Calculated properties

LAK on r2SCAN geometries run on amorphous InGaZnO₄ generated with a cooling rate of 3 K/ps, In atom (neighbours O at 2.06, 2.08, 2.14, 2.22 and 2.34 Å; nearest metal Ga at 3.03 Å; 4.93 Å from the defect) at an O vacancy holding one H (charge 0; as H on metal; the missing O was bonded to 2 In and 1 Zn; nearest metals In at 1.9 Å, In at 2.1 Å, Zn at 2.1 Å, Ga at 3.3 Å and Zn at 3.4 Å) (remark: a learned potential made the glass; it may ionize in a larger cell; this form is never the stable one in HSE06) finished: N_s↑ − N_s↓ in the atom's PAW sphere = 0.005 electrons, spin-up minus spin-down p occupancy of the atom's PAW sphere = 0.001 electrons, atomic d spin population ρ_d within the PAW radius = 0.000 electrons